Simulation summary

Formula & System & Method & Bader charge of F (average) [e] \\
\hline
P21/c-phase ZrO2 with 6.25% of the cation sites taken by La and 3.12% of the anion sites taken by F & no applied stress, one SQS realization with cell contents Zr30La2O62F2 & r2SCAN+rVV10 & -0.81 \\